DFT results

| Crystal | Symmetry | Method | Unit-cell parameter a [angstrom] | Cell parameter along the b axis [angstrom] | Lattice parameter c [angstrom] | Crystallographic density Dx [g/cc] | Mean nearest-neighbour (NN) spacing [angstrom] |
|---|---|---|---|---|---|---|---|
| CaCeCuO4 | Aem2 | DFT-LDA | 5.450 | 5.088 | 12.02 | 6.136 | 2.029 |